At the HSE06 level, Pb4S3Te (C2/m) (+0.75% uniaxial strain along [100]) shows a calculated band gap of 0.9 eV.